formula, space group, system, method, remark, result
RbCuTe3, C2/c, "(001) surface plane, 11.5 Å film", r²SCAN, -, average nearest-neighbor distance ⟨dNN⟩ 2.819 Å; distance between the top and bottom atomic planes of the slab 10.65 Å; minimum distance between any two atoms 2.556 Å
Ca3Ir2B, C2/c, "(100) surface plane, 9.0 Å film", r²SCAN, -, average nearest-neighbor distance ⟨dNN⟩ 2.286 Å; distance between the top and bottom atomic planes of the slab 7.695 Å; minimum distance between any two atoms 1.893 Å
BaCo2B2, I4/mmm, "(101) surface, 13.7 Å film", r²SCAN, -, average nearest-neighbor distance ⟨dNN⟩ 2.169 Å; distance between the top and bottom atomic planes of the slab 12.26 Å; minimum distance between any two atoms 1.877 Å
W8Mo, I4/mmm, "(110) surface, 13.4 Å film", r²SCAN, -, average nearest-neighbor distance ⟨dNN⟩ 2.694 Å; distance between the top and bottom atomic planes of the slab 11.04 Å; minimum distance between any two atoms 2.665 Å
WRu2Si, -, "film, in (110) orientation,, about 8 Å thick (on the ordered crystal's own axes), with Fe for the outermost Ru", GGA-PBEsol, -, average nearest-neighbor distance ⟨dNN⟩ 2.448 Å; thickness d from the bottommost to the topmost atom 6.261 Å; distance from a substituted site to the nearest host atom in the film 2.319 Å
ScCu4P2, R-3m, "(11-20) surface plane, 5.9 Å film", r²SCAN, -, average nearest-neighbor distance ⟨dNN⟩ 2.370 Å; distance between the top and bottom atomic planes of the slab 4.170 Å; minimum distance between any two atoms 2.269 Å
Cs2PuO2Cl4, C2/m, "(001) surface, 5.9 Å film", GGA-PBEsol, -, average nearest-neighbor distance ⟨dNN⟩ 2.482 Å; distance between the top and bottom atomic planes of the slab 3.092 Å
Mg3Ru, I4/mmm, "(100) surface plane, 4.1 Å film", r²SCAN, -, average nearest-neighbor distance ⟨dNN⟩ 2.677 Å; distance between the top and bottom atomic planes of the slab 4.126 Å; minimum distance between any two atoms 2.579 Å
ordered Cd0.25Zn0.75Se0.5Te0.5, R3m, "(11-20) surface plane, 8.4 Å film", HSE, -, average nearest-neighbor distance ⟨dNN⟩ 2.516 Å; distance between the top and bottom atomic planes of the slab 6.997 Å; minimum distance between any two atoms 2.397 Å
Al2NP, R3m, "(11-20) surface, 8.7 Å film", r²SCAN, -, average nearest-neighbor distance ⟨dNN⟩ 1.976 Å; distance between the top and bottom atomic planes of the slab 7.946 Å; minimum distance between any two atoms 1.805 Å
CaCu8As4, I4/m, "(101) surface plane, 7.1 Å film", r²SCAN, -, average nearest-neighbor distance ⟨dNN⟩ 2.390 Å; distance between the top and bottom atomic planes of the slab 6.513 Å; minimum distance between any two atoms 2.285 Å
BaPd2InGe, P4/nmm, "(100) surface plane, 9.0 Å film", r²SCAN, -, average nearest-neighbor distance ⟨dNN⟩ 2.711 Å; distance between the top and bottom atomic planes of the slab 7.003 Å; minimum distance between any two atoms 2.446 Å
VRhAs, -, "film, in (100) orientation,, about 12 Å thick, with Sb for the outermost As", GGA-PBEsol, doubtful, average nearest-neighbor distance ⟨dNN⟩ 2.441 Å; thickness d from the bottommost to the topmost atom 12.97 Å; distance from a substituted site to the nearest host atom in the film 2.583 Å
La2PdZn, P21/m, "(010) surface plane, 9.2 Å film", r²SCAN, -, average nearest-neighbor distance ⟨dNN⟩ 2.866 Å; distance between the top and bottom atomic planes of the slab 7.222 Å; minimum distance between any two atoms 2.632 Å
CoPt3Ni3, -, "(010) film, about 7 Å thick (on the ordered crystal's own axes), with Au for the outermost Pt", GGA-PBEsol, -, average nearest-neighbor distance ⟨dNN⟩ 2.480 Å; thickness d from the bottommost to the topmost atom 6.155 Å; distance from a substituted site to the nearest host atom in the film 2.579 Å
LiTl2TiCl6, -, "film, in (10-10) orientation,, about 12 Å thick (on the ordered crystal's own axes), with Br for the outermost Cl", GGA-PBEsol, -, average nearest-neighbor distance ⟨dNN⟩ 2.572 Å; thickness d from the bottommost to the topmost atom 10.21 Å; distance from a substituted site to the nearest host atom in the film 2.535 Å
Zr5Cu2Al, I4/mmm, "(100) surface, 8.6 Å film", r²SCAN, -, average nearest-neighbor distance ⟨dNN⟩ 2.739 Å; distance between the top and bottom atomic planes of the slab 6.612 Å; minimum distance between any two atoms 2.617 Å
SrAuBi, P-6m2, "(11-20) surface plane, 9.5 Å film", r²SCAN, -, average nearest-neighbor distance ⟨dNN⟩ 2.919 Å; distance between the top and bottom atomic planes of the slab 7.837 Å; minimum distance between any two atoms 2.710 Å
Ag5Zn2Ga4, C2/m, "(100) surface, 9.2 Å film", r²SCAN, -, average nearest-neighbor distance ⟨dNN⟩ 2.692 Å; distance between the top and bottom atomic planes of the slab 8.431 Å; minimum distance between any two atoms 2.657 Å
Ta5W4Cu, P4/mmm, "(110) surface plane, 4.5 Å film", r²SCAN, -, average nearest-neighbor distance ⟨dNN⟩ 2.617 Å; distance between the top and bottom atomic planes of the slab 2.238 Å; minimum distance between any two atoms 2.553 Å
CoB, I41/amd, "(110) surface plane, 6.2 Å film", r²SCAN, -, average nearest-neighbor distance ⟨dNN⟩ 1.903 Å; distance between the top and bottom atomic planes of the slab 4.989 Å; minimum distance between any two atoms 1.763 Å
NbCrTe5, P21/m, "(010) surface plane, 9.6 Å film", GGA-PBEsol, -, average nearest-neighbor distance ⟨dNN⟩ 2.676 Å; distance between the top and bottom atomic planes of the slab 8.091 Å; minimum distance between any two atoms 2.553 Å
Ra2PdO3, Immm, "(001) surface plane, 20.2 Å film", HSE, -, average nearest-neighbor distance ⟨dNN⟩ 2.292 Å; distance between the top and bottom atomic planes of the slab 17.65 Å; minimum distance between any two atoms 2.027 Å
ordered Mg0.75Zn0.25O, Imm2, "(100) surface plane, 7.0 Å film", HSE, -, average nearest-neighbor distance ⟨dNN⟩ 1.965 Å; distance between the top and bottom atomic planes of the slab 5.320 Å; minimum distance between any two atoms 1.934 Å